Calculated properties

| Crystal | System | Functional | Remark | Lowest segregation energy relative to the same kind of site in bulk CuAl2 (negative if bound) [eV] |
|---|---|---|---|---|
| Ru occupying the Cu site at the (211) twin boundary in θ-CuAl2 | 1.36 solute atoms per nm² | RPBE | not checked against measurements; may include another fault beside the boundary | -0.33 |